Simulation summary

| Compound | System | Functional | Remark | Result |
|---|---|---|---|---|
| a-HfO2 (6.7 OH/nm²) | reaction O-H* + HfCpCl3 → O-Hf(C5H5)Cl2* + HCl (HfCpCl3 = trichloro(cyclopentadienyl)hafnium) at a full inhibitor layer of aniline (bound by aniline + OH* → C6H6N* + H2O; 4.2 per nm²), less one molecule per cell,, 1.19 nm² cell, gas at 10 Pa | transition-state theory on optB88-vdW//r2SCAN+rVV10 | not checked against measurements; from a constrained structure, not a true saddle; one patch of a glass that a learned potential made; other bonds change too; the true top may be higher; with estimated vibrations | log10 of the net turnover frequency in s⁻¹ at 150 °C, neglecting competing reactions -4.2; log10 of the net turnover frequency in s⁻¹ at 250 °C, neglecting competing reactions -4.0; log10 of the net turnover frequency in s⁻¹ at 350 °C, neglecting competing reactions -3.8 |
| bare Ru(0001) | RuO4 adsorbed on a full inhibitor layer of butanoic acid (bound by nPrCOOH → C4H7O2* + ½ H2; 6.3 per nm²), 1.57 nm² cell, gas at 10 Pa | transition-state theory on optB88-vdW//r2SCAN+rVV10 | not checked against measurements; it binds more strongly between the inhibitors; the adsorbed precursor is ionized, so this holds only at about one per cell; with estimated vibrations | log10 of the equilibrium fractional coverage of the molecular (non-dissociated) precursor state at 250 °C, ignoring its reactions -3.9 |
| a-SiO2 (4.1 OH/nm²) | Mo(CO)6 adsorbed on a full inhibitor layer of octylphosphonic acid (bound by OctPO3H2 + OH* → PC8H18O3* + H2O; 4.1 per nm²), less one molecule per cell,, 1.45 nm² cell | transition-state theory on HSE06-D3(BJ)//r2SCAN+rVV10 | not checked against measurements; one patch of a glass that a learned potential made; the reference layer relaxed to a lower form; the slab has a lower form; with estimated vibrations | Arrhenius E_a for molecular desorption at 250 °C 0.40 eV; lg(k_des/s⁻¹), molecular desorption, T = 150 °C 11.7; lg(k_des/s⁻¹), molecular desorption, T = 250 °C 12.6 |
| clean (110) facet of W | tetrakis(dimethylamido)hafnium adsorbed on a full inhibitor layer of pinacolborane (bound by HBpin → BC6H12O2* + ½ H2; 2.7 per nm²), 1.48 nm² cell | r2SCAN+rVV10 | - | smallest separation between an N atom of the molecule and an H atom of an inhibitor 2.55 angstrom; precursor Hf height above the top non-hydrogen atom of the undisturbed layer 2.8 angstrom; total Bader charge of the adsorbed molecule 0.02 e |
| bare Cu(111) | bis(ethylcyclopentadienyl)ruthenium adsorbed on a full inhibitor layer of 1-hexene (bound by BuCHCH2 → C6H11* + ½ H2; 2.7 per nm²), 1.48 nm² cell | transition-state theory on optB88-vdW//r2SCAN+rVV10 | not checked against measurements; with estimated vibrations | Arrhenius E_a for molecular desorption at 250 °C 0.99 eV; lg(k_des/s⁻¹), molecular desorption, T = 150 °C 6.5; lg(k_des/s⁻¹), molecular desorption, T = 250 °C 8.8; lg(k_des/s⁻¹), molecular desorption, T = 350 °C 10.3 |
| clean TiN(100) | tricarbonyl(trimethylenemethane)ruthenium adsorbed on a full inhibitor layer of butanoic acid (bound by nPrCOOH → C4H7O2* + ½ H2; 5.6 per nm²), 1.78 nm² cell, gas at 10 Pa | transition-state theory on optB88-vdW//r2SCAN+rVV10 | not checked against measurements; its electronic state is in doubt; with estimated vibrations | log10 of the equilibrium fractional coverage of the molecular (non-dissociated) precursor state at 250 °C, ignoring its reactions -8.6 |
| bare cubic TaN(100), distorted | reaction Hf(NEtMe)4 → C12H31HfN4* + H* (by C-H scission, on the surface's metal atoms; Hf(NEtMe)4 = tetrakis(ethylmethylamido)hafnium), 1.54 nm² cell, gas at 10 Pa | transition-state theory on rev-vdW-DF2//r2SCAN+rVV10 | this method missed its lab check on sticking probabilities; a structure isn't fully relaxed; its electronic state is in doubt; the ideal slab's distortion is peculiar to this cell; with estimated vibrations | log10 of the net turnover frequency in s⁻¹ at 150 °C, neglecting competing reactions 1.6; log10 of the net turnover frequency in s⁻¹ at 250 °C, neglecting competing reactions 3.6; log10 of the net turnover frequency in s⁻¹ at 350 °C, neglecting competing reactions 4.0; log10 of the net turnover frequency in s⁻¹ at 450 °C, neglecting competing reactions 4.0 |
| Mo native oxide, modeled as a-MoO3 with 4.1 OH/nm² | reaction O-H* + MoO2Cl2 → O-MoO2Cl* + HCl at a full inhibitor layer of acetic acid (bound by AcOH + OH* → C2H3O2* + H2O; 4.1 per nm²), less one molecule per cell,, 1.46 nm² cell | HSE06-D3(BJ)//r2SCAN+rVV10 | not checked against measurements; a structure isn't fully relaxed; from a constrained structure, not a true saddle; one patch of a glass that a learned potential made; the reference layer relaxed to a lower form | ΔE‡ relative to the separated reactants -0.36 eV; reaction barrier from the adsorbed state 0.32 eV; E_TS(inhibited) − E_TS(uninhibited), each at its best site -0.62 eV |